Q: What does r2SCAN meta-GGA give for HfZrTi2Cr2Ru2 (P-4m2) (remark: doubtful)?
A: The theoretical band gap is 0.0 eV.

Q: What does HSE06 hybrid DFT give for In2Au4SbBi (No. 69)?
A: The theoretical band gap is 0.0 eV.